Computed values

We ran DFT-r2SCAN on Mg$_{2}$GeSiP$_{4}$ in I$\bar{4}$, #82 and found that its cell volume per atom is 21 Å³ per atom.